reduced-density amorphous InGaZnO₄ (ρ = 4.75 g cm⁻³), O atom (bonded to 2 In, 1 Ga and 1 Zn; 3.48 Å from the defect) at interstitial H (charge -1; as H on metal; nearest metals In at 1.9 Å, In at 1.9 Å, Ga at 3.2 Å, Ga at 3.2 Å and Zn at 3.3 Å)
functional: LAK on r²SCAN geometries
remark: such values missed their lab check; a learned potential made the glass; usually not the lowest form at this charge; includes a lasting rearrangement of the glass
nuclear quadrupole coupling constant C_Q of ¹⁷O: -2.08 MHz

the gas-phase dissociative electron attachment e⁻ + Se(OH)(OiPr) → Se(OH)⁻ + OiPr
functional: B2GP-PLYP-D3(BJ)//ωB97X-D3(BJ)
remark: not checked against measurements
reaction threshold energy from thermochemistry at 0 K: 0.82 eV

amorphous InZnO_x (In/Zn = 1/5), Zn atom (bonded to 4 O; 3.82 Å from the defect) at an O vacancy (charge 0; the missing O was bonded to 3 In; nearest metals In at 1.8 Å, In at 1.9 Å, In at 2.3 Å, Zn at 3.1 Å and Zn at 3.2 Å)
functional: LAK on r²SCAN geometries
remark: such values missed their lab check; a learned potential made the glass
C_Q (e²qQ/h) of ⁶⁷Zn: 24.3 MHz

Mo (110), bare, reaction AlEt3 → C6H14Al* + H* (by C-H scission; AlEt3 = triethylaluminium), 1.12 nm² periodic slab model
functional: RPBE//r²SCAN+rVV10
remark: not checked against measurements
reaction energy from the separated reactants to the adsorbed products, with the surface annealed: -1.35 eV

reaction Ru(EtCp)* + O* → Ru(cyclo[C(CHCH3)CHCHCHCH])* + OH* on Ru(0001)
functional: harmonic transition-state theory on RPBE//rev-vdW-DF2
remark: the barrier may be too low, as DFT didn't follow the whole path
log₁₀(k1/s⁻¹), forward step, per site with θ = 1 for each adsorbed reactant, T = 200 °C: -3.2
log₁₀(k1/s⁻¹), forward step, per site with θ = 1 for each adsorbed reactant, T = 300 °C: -0.5
log₁₀(k1/s⁻¹), forward step, per site with θ = 1 for each adsorbed reactant, T = 400 °C: 1.4
log10 kb (s⁻¹ per site, unit coverages) at 300 °C: 13.1

substitutional Cu on the W site in amorphous W₃₆Si₁₄N₅₀, unweighted average over sites
functional: r²SCAN
remark: not checked against measurements; a learned potential made the glass; only 1 site gave a value; sites were chosen for an easy hop of the host's atom
E_bind to an adjacent W vacancy (> 0 for attraction): 0.50 eV

initially unpassivated RuAl(110) with bromine adsorbed to an areal density of 1.0 atoms/nm², in-plane supercell area: 1.00 nm2
functional: r²SCAN+rVV10
remark: r2SCAN+rVV10's magnetism here may be an artefact
broken back-bond count per simulation cell: 0.0

epsilon-AuSn₂, r2SCAN-relaxed structure, a < b < c
functional: r²SCAN
⟨vF⟩: 6.41 ×10⁵ m/s

Al3 Ta1 (I4/mmm, no. 139), native Al interstitial (Alᵢ), D0₂₂ phase
functional: r²SCAN
remark: not checked against measurements
activation volume of migration along the c axis: 4.7 Å^3
attempt frequency ν* along the c axis (Vineyard): 4.0 THz
absolute value of the imaginary vibrational frequency at the transition state for the jump along the c axis: 4.3 THz

bare TiN(100) versus amorphous SiO2 with 4.1 OH per nm², initial uptake of bis(cyclopentadienyl)dihydridomolybdenum after the inhibitor aniline (100 Pa; a full layer wherever it stays), precursor at 10 Pa
functional: transition-state theory on r²SCAN+rVV10 (no better than guessing on published processes)
remark: this method missed its lab check on sticking probabilities; first steps on ideal surfaces, not a film's selectivity; one patch of a glass that a learned potential made; the slab has a lower form; this approach missed its lab check on selectivity; uptake on SiO2 may be too high; uptake on TiN(100) is rough
decades of uptake selectivity, TiN(100) over SiO₂, at 350 °C: -30.7

otherwise H-covered Si(001)-2×1 with unrebonded SB steps, reaction SiHCl(g) → SiHCl* (addition to dangling bonds; the Si atom bridges the two sites) at two neighbouring atoms of a step's edge (bare Si and bare Si), 4.73 nm² cell
functional: r²SCAN+rVV10
remark: not checked against measurements
E_rxn (product vs. separated reactants): -3.62 eV

a-SiO₂ slab with 4.1 surface OH per nm², bis(ethylcyclopentadienyl)ruthenium adsorbed on a full inhibitor layer of trimethoxy(phenyl)silane (bound by SiPh(OMe)3 + H* → SiC8H11O2* + CH4O; 2.1 per nm²), 1.45 nm² periodic slab model
functional: r²SCAN+rVV10
remark: one patch of a glass that a learned potential made; the slab has a lower form
minimum interatomic distance between H of the adsorbed molecule and O of the inhibitor layer: 2.29 Å
h(Ru) of the precursor above the uppermost heavy atom of the unperturbed layer: 0.3 Å
net charge of the adsorbed molecule by Bader charge analysis: 0.02 e

hydroxyl-terminated α-Al₂O₃(0001) at a bridging OH coverage of 15.3 nm⁻², C atom (bonded to 3 H and N; one of 8 alike) of intact adsorbed Zr(NMe2)4, adsorbate coverage of 0.73 per nm²
functional: r²SCAN ΔSCF on r²SCAN+rVV10 geometries
remark: its lab check passed, but had no case like this
C 1s core ionization energy (relative to the vacuum level of the surface with no adsorbate, calibrated using one experimental peak): 289.68 eV

beta-Ga₂O₃ (C2/m, no. 12), interstitial Li atom (Liᵢ), q = +1, defect density 1×10²⁰ cm⁻³, without phonon-carrier scattering, orientational average
functional: r²SCAN + T-matrix and Boltzmann transport
remark: this method missed its lab check on dopants that give free carriers; the defect's scattering is probably a little low
κL (300 K, massless defect, IFC perturbation only): 16.4 W/(m K)

dissociative electron capture by TiF₃(NH₂) in the gas phase giving TiF₃ + NH₂⁻
functional: CCSD(T)//ωB97X-D3(BJ)
remark: not checked against measurements
reaction threshold energy from thermochemistry at 0 K: 2.90 eV

antipolar Pbca ZrO₂ co-doped with 6.25% Gd and 6.25% Ga on the cation sublattice and charge-compensated by 3.12% vacancies on the O sublattice, fully relaxed, single Zr₂₈Gd₂Ga₂O₆₂ SQS
functional: r²SCAN
remark: not checked against measurements
short lattice constant of the pseudocubic cell: 5.079 Å
second-longest pseudocubic lattice parameter: 5.130 Å
max(apc, bpc, cpc): 5.226 Å